DFT results

tetragonal LaTiGe (P4/nmm) was studied in r²SCAN (remark: metallic, and in good metals electrons carry most of the heat), where its K/μ equals 1.60, its longitudinal elastic wave velocity (vl) equals 4.42 km s⁻¹, its speed of sound (transverse waves) equals 2.58 km s⁻¹, its vm equals 2.86 km s⁻¹, its θ_Debye equals 296 K and its minimum lattice thermal conductivity equals 0.64 W/mK.